Calculated properties

Q: What does ωB97M-V//ωB97X-D3(BJ) give for gaseous RhO3 (name: rhodium trioxide) (remark: not checked against measurements; spin-contaminated)?
A: The vertical ionization energy is 11.38 eV.

Task: estimate the r²SCAN+rVV10 result for pyridine adsorbed on Si0.5Ge0.5(100)-(2×1), with one H on each dimer atom (molecular adsorbate, areal density 0.82 nm⁻²) (remark: one random arrangement of the alloy).
Answer: shortest nonbonded distance from adsorbate N to surface Ge 3.49 Å

Task: estimate the LAK result for O_i defect in an MIM stack, W(110)/a-Al₂O₃/W(110) (N = 8.8×10¹³ cm⁻², 2.2 Å from the electrode's outermost plane at interface 1) (remark: one site in one model; another form of the defect shifts it differently; includes a wider rearrangement of the stack; only its sign was checked against measurements).
Answer: shift of the electron barrier (positive if the effective work function rises) 0.44 eV

Q: What does HSE06 ΔSCF on r²SCAN geometries give for the metal atom (of those within 4 Å) whose 1s level changes most at an O vacancy (charge +2) in non-crystalline In–Ga–Zn oxide with [In]:[Ga]:[Zn] = 5:1:3 (remark: not checked against measurements; a learned potential made the glass; some sites aren't minima in HSE06; some sites include a lasting rearrangement of the glass)?
A: The scatter (1σ) of the core-level In 3d binding-energy shift (over 10 sites where that is In) is 0.32 eV.

Q: What does PBEsol give for a niobium adatom on molybdenum (110) (remark: the same calculation in r2SCAN+rVV10 missed its lab check on metal adatoms)?
A: The adsorption energy from the free atom (negative if bound) is -6.808 eV.

Q: What does transition-state theory on r²SCAN+rVV10 give for one Cl2 molecule in fluorosilicate glass (SiOF) with 7% F (modelled as Si36F8O68) (at one cell's bottleneck, in a ring of 8 Si and 8 O atoms, centred 2.44 Å from the nearest atom of the undisturbed glass, closest contact Cl to O 2.84 Å) (remark: not checked against measurements; the glass is a bond-switching model; uncertain by an order of magnitude or more; a real film may be far more permeable)?
A: The log10 of the permeability in mol/(m s Pa) (that cell's, dilute gas, 200 °C) is -25.4, the log10 of the permeability in mol/(m s Pa) (that cell's, dilute gas, 400 °C) is -22.6 and the log10 of the permeability in mol/(m s Pa) (that cell's, dilute gas, 900 °C) is -19.6.

Task: estimate the HSE06-D3(BJ)//r²SCAN+rVV10 result for the reaction Fe(PMe3)* + 2 Cl* → Fe vacancy + FeCl2(PMe3)(g) at a top Fe atom (originally bonded to 5 Cl) on (101̄4) FeCl₂ surface (1.50 nm² slab cell) (remark: not checked against measurements; includes a rearrangement of the surface; the vacancy's form may be peculiar to r2SCAN+rVV10).
Answer: desorption energy of the etch product 3.52 eV

Q: What does ωB97M-V//ωB97X-D3(BJ) give for the gas-phase dissociation HfCl2(OiPr) → HfCl2 + OiPr (remark: not checked against measurements)?
A: The bond dissociation energy at 0 K is 5.19 eV.

Q: What does r²SCAN ΔSCF on r²SCAN+rVV10 geometries give for a surface Ta atom (bonded to H and 10 Ta; level with the adsorbate-free surface's top heavy atom; one of 2 alike) beside reacted EtOH (split into C2H5O (on Ta) and H (on Ta)) on clean (110) surface of tantalum (0.81 nm⁻² coverage) (remark: other products may be lower)?
A: The core-level Ta 4f7/2 binding energy (from the Fermi level, calibrated to one measured line) is 22.03 eV, the core-level Ta 4f7/2 binding-energy shift (relative to the substrate's own line) is 0.47 eV, the initial-state part of the Ta 4f7/2 shift (relative to the substrate's own line) is 0.58 eV and the final-state (screening) part of the Ta 4f7/2 shift (relative to the substrate's own line) is -0.11 eV.

Q: What does r2SCAN give for a Ga atom (bonded to 4 O; 2.76 Å from the defect) at interstitial H (charge -1; as H on metal; nearest metals Zn at 1.8 Å, Zn at 2.0 Å, Ga at 2.0 Å, Ga at 2.8 Å and Zn at 3.1 Å) in amorphous InGaZnO₄ quenched at 3 K/ps (remark: such values missed their lab check; a learned potential made the glass; usually not the lowest form at this charge; the sign means little, as η is near 1)?
A: The quadrupole coupling C_Q of ⁷¹Ga is 24.1 MHz and the field-gradient asymmetry η is 0.98.

Task: estimate the r²SCAN+rVV10 result for a surface Si atom (bonded to 3 Si, and to Cl of the adsorbate; 0.4 Å below the adsorbate-free surface's top heavy atom; one of 2 alike) beside reacted TaCl5 (split into Cl4Ta (on Si) and Cl (on Si)) on clean Si(100)-p(2×2) with buckled dimers (0.85 nm⁻² coverage) (remark: other products may be lower).
Answer: shortest bond length Si-Si 2.35 Å, longest bond length Si-Si 2.44 Å and bond length Si-Cl (to the adsorbate) 2.08 Å

Q: What does r2SCAN give for a Ga atom (bonded to 4 O; 3.91 Å from the defect) at an O vacancy (charge +2; the missing O was bonded to 1 In, 1 Ga and 2 Zn; nearest metals Ga at 2.0 Å, Zn at 2.1 Å, Zn at 2.6 Å, In at 2.7 Å and Zn at 3.2 Å) in non-crystalline In–Ga–Zn oxide with [In]:[Ga]:[Zn] = 1:1:4 (remark: such values missed their lab check; a learned potential made the glass; includes a lasting rearrangement of the glass)?
A: The quadrupole coupling C_Q of ⁷¹Ga is 14.4 MHz and the field-gradient asymmetry η is 0.31.

Task: estimate the ωB97X-D3(BJ) result for gaseous AlHBr (name: bromohydridoaluminium).
Answer: Hirshfeld charge on the Al atom 0.34 e, Hirshfeld charge on the H atom -0.14 e, Hirshfeld charge on the Br atom -0.20 e, Hirshfeld spin population on the Al atom 0.78, Hirshfeld spin population on the H atom 0.12 and Hirshfeld spin population on the Br atom 0.10

Task: estimate the HSE06 result for Sc₃P₂ in Pnma (r2SCAN cell and atomic positions, with c > a > b).
Answer: ballistic conductance per area (across the (001) plane) 0.160 ×10¹⁵ S/m², ballistic conductance per area (across the (100) plane) 0.149 ×10¹⁵ S/m², ballistic conductance per area (across the (010) plane) 0.360 ×10¹⁵ S/m², ballistic conductance per area (across the (110) plane) 0.327 ×10¹⁵ S/m², ballistic conductance per area (across the (101) plane) 0.158 ×10¹⁵ S/m² and ballistic conductance per area (across the (011) plane) 0.351 ×10¹⁵ S/m²

Q: What does ωB97M-V/SMD//B3LYP-D4 with no outer waters and a literature proton hydration energy give for the aqueous equilibrium [Sn(H2O)5]²⁺ ⇌ [Sn(OH)(H2O)3]⁺ + H2O + H⁺ (remark: this method missed its lab check; the method's mean absolute error on like measurements is 4.1 log units)?
A: The pKa at 25 °C is -2.7 and the standard Gibbs energy of reaction at 25 °C is -15.4 kJ/mol.

Q: What does r2SCAN give for the Cᵢ-B_{Si} associate in 4H-SiC (4H polytype, charge -1, Cs symmetry, local vibrational mode: the 2nd highest of 3)?
A: The isotope shift of the harmonic wavenumber (¹⁰B in place of ¹¹B at the defect's B) is 25.2 cm-1 and the isotope shift of the harmonic wavenumber (¹³C in place of ¹²C at a C 1.57 Å from the defect's B) is -12.8 cm-1.

Q: What does PBE0-D3(BJ)//ωB97X-D3(BJ) give for the gas-phase dissociation ZnEt(tBu) → ZnEt + tBu (remark: not checked against measurements)?
A: The bond dissociation energy at 0 K is 2.29 eV.

Task: estimate the r2SCAN result for a Ga atom (neighbours O at 1.79, 1.82 and 1.84 Å; nearest metal Ga at 2.90 Å; 2.04 Å from the defect) at an O vacancy (charge +1; the missing O was bonded to 2 Ga and 1 Zn; nearest metals Ga at 1.6 Å, Ga at 2.0 Å, Zn at 2.3 Å, Zn at 3.5 Å and Ga at 3.6 Å) in non-crystalline In–Ga–Zn oxide with [In]:[Ga]:[Zn] = 1:1:2 (remark: not checked against measurements; a learned potential made the glass; this method's Ga and In couplings were 30 to 70% too small in two measured radicals; the isotropic part lacks core polarization; this form is never the stable one in HSE06).
Answer: isotropic ⁶⁹Ga hyperfine coupling 157 MHz, principal ⁶⁹Ga hyperfine value (smallest in size) 132 MHz, principal ⁶⁹Ga hyperfine value (middle in size) 133 MHz and principal ⁶⁹Ga hyperfine value (largest in size) 208 MHz

Task: estimate the r²SCAN+rVV10 result for the etch step (*Ge)3GeF + HF(g) + HF(g) → (*Ge)2GeF2 + *GeH + HF(g) (HF breaking the Ge-Ge back bond, with a second HF as the proton's relay) on Ge(111), with one H on each top Ge atom (1.25 nm² cell) (remark: its k-points omit Γ, so the gap may be too wide).
Answer: highest occupied level of the slab (before the step, relative to vacuum) -4.99 eV, lowest unoccupied level of the slab (before the step, relative to vacuum) -3.50 eV and highest occupied level of the slab (after the step, with any gaseous product gone, relative to vacuum) -5.20 eV

Task: estimate the B2GP-PLYP-D3(BJ)//ωB97X-D3(BJ) result for electron-impact cracking of HfS₂ gas to HfS⁺ + S + 2e⁻ (remark: not checked against measurements).
Answer: thermochemical threshold energy at 0 K 12.10 eV

Task: estimate the optB88-vdW//rev-vdW-DF2 result for the reaction AlCl2F* → AlCl2* + F* on Al/Rh-terminated RhAl(110) (remark: the same calculation in rev-vdW-DF2 missed its lab check).
Answer: activation barrier from the adsorbed reactant 0.72 eV and energy of the transition state relative to the gas-phase reactant -1.35 eV

Q: What does r²SCAN + Boltzmann transport with a constant mean free path give for CaPtSb in Pnma (r2SCAN structure, axes b < a < c) (remark: not checked against measurements)?
A: The transverse orbital magnetoresistance Δρ/ρ (averaged over three axes, with field times mean free path at 100 T nm) is 2.0 %, the transverse orbital magnetoresistance Δρ/ρ (averaged over three axes, with field times mean free path at 1000 T nm) is 47 %, the longitudinal orbital magnetoresistance Δρ/ρ (averaged over three axes, with field times mean free path at 100 T nm) is 0.97 % and the longitudinal orbital magnetoresistance Δρ/ρ (averaged over three axes, with field times mean free path at 1000 T nm) is 22 %.

Q: What does optB88-vdW//rev-vdW-DF2 give for CH₃N(C)CH adsorbed on the W (110) facet (remark: the same calculation in rev-vdW-DF2 missed its lab check)?
A: The formation energy (against CH4(g), NH3(g) and H2(g)) is 2.38 eV.

Task: estimate the ωB97X-D3(BJ) result for the precursor complex in the gas-phase ligand metathesis of ScCl₃ with SiH(CH₃)₃ giving ScHCl₂ and SiCl(CH₃)₃ (singlet state).
Answer: entropy at 298 K and 1 bar relative to the separated reactants -140.1 J/(mol K), Sc-Si distance (additional bond between the two reactants) 3.24 Å, Sc-Si Mayer bond order (additional bond between the two reactants) 0.17 and total Hirshfeld charge on the first reactant's atoms -0.24 e